DFT-PBEsol run on α-PbO2-type TiO2 supercell of 8 formula units with 1 Ti replaced by Zn and another 1 by W, most favorable arrangement found, no external stress (remark: the same calculation in r2SCAN+rVV10 missed its lab check; these methods wrongly put other TiO2 phases below rutile; the α-PbO2-type cell's phonons weren't tested) finished: relative energy (rutile = 0) = -22.7 meV per formula unit
r²SCAN+rVV10 run on initially bare Si0.5Ge0.5(100), with buckled dimers (p(2×2)), after adsorbing 6.5 HCl per nm², 1.23 nm² supercell (remark: a rebuilt layer, which a real surface needn't reach; from a provisional projection; one random arrangement of the alloy) finished: mean ICOHP of the intact back bonds to Ge, Si before the modification (surface Ge bonded to 1 H of the added atoms) = -4.64 eV, mean ICOHP of the intact back bonds to Ge, Si after the modification (surface Ge bonded to 1 H of the added atoms) = -5.25 eV
HISS run on α-quartz SiO2 [P3221], Pd on Si's site, net spin 1 μB at charge -1 and 0 μB at charge -2, in a metastable form at charge -2 (remark: a lower electronic state was found; other motions may carry the capture; one vibration describes it poorly; a lower state was found; such barriers missed their lab check, and real ones can be far lower) finished: Marcus electron-capture barrier, q = -1 = 0.69 eV
r²SCAN+rVV10 run on clean Si(001)-(2×1) surface with rebonded SB step edges, reaction SiH4(g) → SiH3* + H* (dissociative adsorption) at two neighbouring rebonded atoms at a step's foot (bare Si and bare Si), 4.73 nm² supercell (remark: this method missed its lab check on barriers; the steps were kept buckled, though a level form with spins is lower in some methods) finished: ΔE‡ (from the adsorbed state) = 0.15 eV, apparent activation energy (TS relative to the separated reactants) = -0.29 eV
r²SCAN+rVV10//rev-vdW-DF2 run on solid In(CH2SiMe3)3 (CH2SiMe3 has SMILES C[Si](C)(C)[CH2-]), molecular solid, P-1, 2 f.u. per primitive cell (remark: the same calculation in rev-vdW-DF2 missed its lab check on differences between like compounds) finished: sublimation energy excluding zero-point and thermal contributions = 124.6 kJ/mol, molar enthalpy of sublimation at T = 298 K = 119.3 kJ/mol
DFT (r2SCAN) run on interstitial O in amorphous In-Zn oxide (In:Zn = 5:1), charge 0, as a peroxide ion, with O bonded to In at 2.19 Å, In at 2.26 Å, In at 2.37 Å, and O bonded to In at 2.18 Å, Zn at 2.20 Å, In at 2.23 Å (remark: a learned potential made the glass) finished: bond distance R_O–O = 1.502 Å, ω_max of the defect (harmonic, host fixed) = 849 cm⁻¹, average Bader charge of those O atoms = -0.72 e
hybrid DFT (HSE06) run on bixbyite In2O3 [No. 206], substitutional Sc impurity at the In site, ground-state configuration in each charge state (remark: the supercell may bias an open shell's anisotropy; not checked against measurements) finished: lowest eigenvalue of the elastic dipole tensor in charge state +1, with the Fermi level at the VBM (positive for lattice expansion) = -2.6 eV, elastic dipole tensor, middle principal component, q = +1, E_F at VBM, positive if the defect expands the lattice = -0.3 eV, most positive principal value of the elastic dipole tensor for charge state +1, Fermi level pinned at the VBM (positive for an expansive defect) = 1.1 eV
B2GP-PLYP-D3(BJ)//ωB97X-D3(BJ) run on gaseous Mo(NtBu)Cl2, name: (tert-butylimido)dichloromolybdenum (remark: not checked against measurements; a ground state's spin is unsure) finished: EA (adiabatic) = 1.55 eV
PBEsol on rescaled r²SCAN geometries run on Os [No. 194], freestanding 3.09 nm (10-10) film, 26 atomic layers, both surfaces Os-terminated and cleaved 0.79 Å above the next layer, T = 300 K, transport along [1-210] (remark: not checked against measurements; functionals differ widely on its moments) finished: conductance per unit width in the ballistic limit (Fermi energy shifted by -0.2 eV) = 43.4 G₀/nm, conductance per unit width in the ballistic limit (Fermi energy shifted by -0.1 eV) = 45.1 G₀/nm, conductance per unit width in the ballistic limit (Fermi energy shifted by +0.1 eV) = 45.0 G₀/nm, conductance per unit width in the ballistic limit (Fermi energy shifted by +0.2 eV) = 45.4 G₀/nm
PBE0-D3(BJ)//ωB97X-D3(BJ) run on gas-phase dissociation MoCp2H → MoCp2 + H (remark: not checked against measurements) finished: BDE at 0 K = 2.58 eV
HSE06 on r²SCAN geometries run on amorphous InGaZnO4 with a low mass density of 5.53 g cm⁻³, O atom (bonded to 2 In and 1 Zn; 2.74 Å from the defect) at interstitial H (charge -1; as a hydroxyl; nearest metals Ga at 2.4 Å, In at 2.6 Å, In at 2.8 Å, Ga at 2.8 Å and In at 2.8 Å) (remark: such values missed their lab check; a learned potential made the glass; the structure isn't a minimum in HSE06; metals trap two of the electrons, and in HSE06 such forms are almost never as stable as charge +1; includes a lasting rearrangement of the glass) finished: ¹⁷O quadrupolar coupling constant C_Q = 4.66 MHz
HSE06 on r²SCAN+rVV10 geometries run on rock-salt AlN doped with 16.7 at.% In (cation basis), cell and ions relaxed to zero stress, single Al40In8N48 SQS cell (remark: not checked against measurements) finished: ΔE_v relative to wurtzite (anion alignment) = 0.11 eV, conduction band minimum relative to that of the wurtzite phase, anion-aligned = 1.48 eV